Relaxed structures from a DFT study of the gas-phase abstraction Mo(PhEt)2 + CH3 → Mo(cyclo[C(CHCH3)CHCHCHCHCH])(PhEt) + CH4; PhEt: ethylbenzene

They can include metastable forms and fragments. Learned potentials proposed many of the starting structures.

The reactants' complex (17 C, 23 H and 1 Mo atoms, doublet), relaxed in ωB97X-D3(BJ):
41
pbc="F F F"
Mo -0.589 -0.783 0.613
C 0.014 -0.134 -4.055
H 0.85 -0.843 -4.166
H -0.906 -0.657 -4.366
H 0.181 0.704 -4.75
C -0.099 0.356 -2.608
H -0.926 1.08 -2.519
H 0.819 0.893 -2.319
C -0.332 -0.776 -1.637
C 0.766 -1.477 -1.061
H 1.786 -1.154 -1.283
C 0.551 -2.574 -0.183
H 1.403 -3.09 0.263
C -0.774 -2.986 0.128
H -0.942 -3.816 0.817
C -1.878 -2.303 -0.451
H -2.898 -2.607 -0.206
C -1.655 -1.208 -1.328
H -2.507 -0.671 -1.754
C -0.077 3.928 0.96
H -1.032 4.117 1.475
H 0.713 3.9 1.727
H 0.125 4.781 0.292
C -0.128 2.61 0.181
H -0.908 2.662 -0.597
H 0.826 2.446 -0.345
C -0.403 1.427 1.076
C -1.739 1.013 1.351
H -2.57 1.523 0.857
C -1.999 -0.074 2.229
H -3.027 -0.393 2.412
C -0.92 -0.758 2.852
H -1.116 -1.605 3.513
C 0.416 -0.345 2.599
H 1.25 -0.871 3.069
C 0.669 0.741 1.717
H 1.699 1.044 1.513
C 3.837 -1.027 0.996
H 4.52 -1.62 1.609
H 2.757 -1.171 1.068
H 4.241 -0.282 0.307
